We ran vdW-DF-C09 on a (110)-oriented orthorhombic intermetallic TiV2Ir surface in Ama2 (film 9.8 angstroms in thickness) (remark: doubtful: it includes the strain energy of another functional's geometry) and found that its surface energy is 3.5 J/m2.
We ran PET-OMat-S (machine-learned potential) on a (010)-oriented orthorhombic Pb3CdSeTe3 surface in Amm2 (film 13.2 angstroms in thickness) (remark: doubtful: the cell's symmetry or starting geometry may have kept it from a lower structure) and found that its surface energy is 0.3 J/m2.
We ran DFT-PBEsol on the (11-20) surface of MgZn2SSe2 in P3m1 (6.0 Å film) and found that its surface energy is 0.5 J/m2.
When a (001)-oriented cubic manganese copper sulfide Mn4CuS8 surface in F-43m (film 4.6 angstroms in thickness) is calculated with WC (remark: not the ground state; doubtful: it includes the strain energy of another functional's geometry), the surface energy is 0.5 J/m2.
When a (11-20)-oriented hexagonal YTlSSe surface in P6_3mc (film 4.0 angstroms in thickness) is calculated with HISS (remark: doubtful: it includes the strain energy of another functional's geometry), the surface energy is 0.5 J/m2.
When a (100)-oriented tetragonal cesium gold manganese bromide Cs2AuMnBr6 surface in I4/mmm (film 11.6 angstroms in thickness) is calculated with PET-OMat-S (machine-learned potential), the surface energy is 0.1 J/m2.
When a (110)-oriented cubic intermetallic RhPtNiGa surface in F-43m (film 8.4 angstroms in thickness) is calculated with N12 (remark: doubtful: it includes the strain energy of another functional's geometry), the surface energy is 1.8 J/m2.
We ran DFT (r2SCAN) on a (10-10)-oriented hexagonal magnesium yttrium platinum silicide Mg3Y3PtSi2 surface in P-62m (film 6.2 angstroms in thickness) and found that its surface energy is 1.4 J/m2.
When the (11-20) surface of C40 TiSi2 in P6222 (3.9 Å film) is calculated with HISS (remark: doubtful: it includes the strain energy of another functional's geometry), the surface energy is 2.0 J/m2.
When a (110)-oriented orthorhombic intermetallic CaLa2Ni2 surface in Cmmm (film 12.1 angstroms in thickness) is calculated with MS-PBEl (remark: doubtful: it includes the strain energy of another functional's geometry), the surface energy is 0.8 J/m2.
We ran hybrid DFT (HSE06) on the (110) surface of HfFeRhAl in F-43m (8.6 Å film) (remark: doubtful: it includes the strain energy of another functional's geometry) and found that its surface energy is 2.0 J/m2.
We ran DFT-PBEsol on the (110) surface of B2 HfRu in Pm-3m (13.6 Å film) and found that its surface energy is 2.6 J/m2.
We ran DFT-PBEsol on the (100) surface of Rb5H3Cl2 in C2/m (18.7 Å film) and found that its surface energy is 0.2 J/m2.
We ran DFT (r2SCAN) on a (110)-oriented cesium sodium iron chloride double perovskite surface in Fm-3m (film 14.5 angstroms in thickness) and found that its surface energy is 0.2 J/m2.
We ran MACE-MPA-0 (machine-learned potential) on the (001) surface of LaIrAl2 in Cmcm (14.6 Å film) and found that its surface energy is 1.2 J/m2.
We ran DFT-PBEsol on a (010)-oriented orthorhombic thallium cadmium bromide TlCdBr3 surface in Pnma (film 4.1 angstroms in thickness) and found that its surface energy is 0.1 J/m2.
We ran TM on a (001)-oriented cubic aluminum selenide Al5Se8 surface in F-43m (film 10.4 angstroms in thickness) (remark: doubtful: it includes the strain energy of another functional's geometry) and found that its surface energy is 0.2 J/m2.
When the (100) surface of La3Pd2Si2N3 in I4/mmm (5.8 Å film) is calculated with PET-OMAD-S (machine-learned potential), the surface energy is 1.2 J/m2.
We ran DFT-PBEsol on the (100) surface of Ti3MoN2 in C2/m (8.5 Å film) and found that its surface energy is 1.9 J/m2.
When the (100) surface of MgMo2Si2 in P4/mbm (6.6 Å film) is calculated with DFT (r2SCAN), the surface energy is 2.6 J/m2.
When a (100)-oriented orthorhombic intermetallic V5Al surface in Cmmm (film 6.4 angstroms in thickness) is calculated with DFT-PBEsol, the surface energy is 2.6 J/m2.
When a (110)-oriented tetragonal intermetallic CoNi5 surface in P4/mmm (film 3.5 angstroms in thickness) is calculated with DFT (r2SCAN) (remark: doubtful: it includes the strain energy of another functional's geometry), the surface energy is 2.5 J/m2.
We ran DFT (r2SCAN) on the (010) surface of Nb5Al in Cmmm (6.8 Å film) and found that its surface energy is 2.6 J/m2.
We ran MS-PBEl on the (110) surface of Mg2TiAu3 in P4/mmm (8.9 Å film) (remark: doubtful: it includes the strain energy of another functional's geometry) and found that its surface energy is 1.1 J/m2.
When a (100)-oriented orthorhombic intermetallic TaRh surface in Pmma (film 6.8 angstroms in thickness) is calculated with SevenNet-0 (machine-learned potential), the surface energy is 1.9 J/m2.
We ran hybrid DFT (HSE06) on a (001)-oriented monoclinic IrSbP surface in P2_1/c (film 8.6 angstroms in thickness) (remark: doubtful: it includes the strain energy of another functional's geometry) and found that its surface energy is 1.5 J/m2.
We ran SevenNet-0 (machine-learned potential) on a (10-10)-oriented hexagonal titanium nickel silicide TiNiSi surface in P-62m (film 10.5 angstroms in thickness) and found that its surface energy is 2.3 J/m2.
When a (10-11)-oriented rhombohedral barium calcium bismuth bromide BaCaBiBr surface in R-3m (film 4.5 angstroms in thickness) is calculated with HISS (remark: doubtful: it includes the strain energy of another functional's geometry), the surface energy is 0.4 J/m2.
We ran DFT-PBEsol on a (110)-oriented orthorhombic scandium copper selenide Sc2CuSe surface in Cmcm (film 10.8 angstroms in thickness) and found that its surface energy is 1.4 J/m2.
We ran WC on the (110) surface of Y2PtAg in P4/mmm (7.4 Å film) (remark: doubtful: it includes the strain energy of another functional's geometry) and found that its surface energy is 1.2 J/m2.
When a (010)-oriented surface of monoclinic Fe2P2O7 (iron(II) diphosphate) in P2_1/c (film 14.7 angstroms in thickness) is calculated with CHGNet 0.3.0 (machine-learned potential), the surface energy is 0.3 J/m2.
We ran OFR2 on a (10-10)-oriented hexagonal intermetallic MnAl5 surface in P6_322 (film 12.4 angstroms in thickness) (remark: doubtful: it includes the strain energy of another functional's geometry) and found that its surface energy is 1.6 J/m2.